DFT results

Within r2SCAN-D4//ωB97X-D3(BJ), the gas-phase dissociative electron attachment e⁻ + SiMe(OH)2 → SiMe(OH) + OH⁻ (remark: not checked against measurements) is found to have a thermochemical threshold energy at 0 K of 2.49 eV.
the gas-phase ion-pair formation e⁻ + MnCp → Mn⁺ + Cp⁻ + e⁻ was studied in ωB97M-V//ωB97X-D3(BJ) (remark: not checked against measurements), where its thermochemical threshold energy at 0 K equals 7.97 eV.
Within r2SCAN-D4//ωB97X-D3(BJ), the ionizing electron–ZrF4(C2H4) collision in the gas phase that yields the ZrF4 cation, a neutral C2H4 fragment and 2 free electrons (remark: not checked against measurements) is found to have a thermochemical threshold energy at 0 K of 13.79 eV.
Within ωB97M-V//ωB97X-D3(BJ), the fragmentation of gaseous TiCl3(NH2) into TiCl3 and NH2⁻ upon electron capture (remark: not checked against measurements) is found to have a thermochemical threshold energy at 0 K of 2.53 eV.
Within ωB97M-V//ωB97X-D3(BJ), the gas-phase dissociative electron attachment e⁻ + GaHF2 → GaF2 + H⁻ (remark: not checked against measurements) is found to have a thermochemical threshold energy at 0 K of 2.62 eV.
Within PBE0-D3(BJ)//ωB97X-D3(BJ), the gas-phase dissociative ionization e⁻ + IrOF3 → IrOF2 + F⁺ + 2 e⁻ (remark: not checked against measurements) is found to have a thermochemical threshold energy at 0 K of 20.26 eV.
the gas-phase ion-pair formation e⁻ + ZnEt(nBu) → Zn(nBu)⁺ + C2H5⁻ + e⁻ was studied in B2GP-PLYP-D3(BJ)//ωB97X-D3(BJ) (remark: not checked against measurements), where its thermochemical threshold energy at 0 K equals 9.86 eV.
Within CCSD(T)//ωB97X-D3(BJ), the gas-phase dissociative electron attachment e⁻ + SeMe(SiH3) → Se(SiH3)⁻ + CH3 (remark: not checked against measurements) is found to have a thermochemical threshold energy at 0 K of -0.04 eV.
the gas-phase dissociative electron attachment e⁻ + AlMe(NMe2)2 → Al(NMe2)2⁻ + CH3 was studied in PBE0-D3(BJ)//ωB97X-D3(BJ) (remark: not checked against measurements), where its thermochemical threshold energy at 0 K equals 2.36 eV.
Within r2SCAN-D4//ωB97X-D3(BJ), the gas-phase ion-pair formation e⁻ + Mg(NMe2) → Mg⁺ + NMe2⁻ + e⁻ (remark: not checked against measurements) is found to have a thermochemical threshold energy at 0 K of 8.31 eV.
Within PBE0-D3(BJ)//ωB97X-D3(BJ), the dissociative attachment of a free electron to BHI (gas phase, products BI⁻ and H) (remark: not checked against measurements) is found to have a thermochemical threshold energy at 0 K of 2.33 eV.
the gas-phase dissociative ionization e⁻ + YMe2 → YMe + CH3⁺ + 2 e⁻ was studied in r2SCAN-D4//ωB97X-D3(BJ) (remark: not checked against measurements), where its thermochemical threshold energy at 0 K equals 12.78 eV.
Within CCSD(T)//ωB97X-D3(BJ), the gas-phase dissociative electron attachment e⁻ + EtSH → CH3CHSH + H⁻ (parent molecule: ethanethiol) (remark: not checked against measurements) is found to have a thermochemical threshold energy at 0 K of 3.25 eV.
the gas-phase reaction e + IrOI2 → IrI2 + O⁺ + 2e was studied in CCSD(T)//ωB97X-D3(BJ) (remark: not checked against measurements; a large triples correction), where its thermochemical threshold energy at 0 K equals 17.96 eV.
Within B2GP-PLYP-D3(BJ)//ωB97X-D3(BJ), the ionizing electron–Pt(CO)2(PH3) collision in the gas phase that yields the Pt(CO)(PH3) cation, a neutral CO fragment and 2 free electrons (remark: not checked against measurements) is found to have a thermochemical threshold energy at 0 K of 9.21 eV.
Within CCSD(T)//ωB97X-D3(BJ), dissociative ionization of gaseous Ge(CF3) by electron impact yielding Ge⁺ + CF3 + 2 e⁻ (remark: not checked against measurements) is found to have a thermochemical threshold energy at 0 K of 10.35 eV.